According to r²SCAN+D3(BJ), Zn4SeTe3 (Pmm2) has a computed minimum direct band gap of 1.601 eV.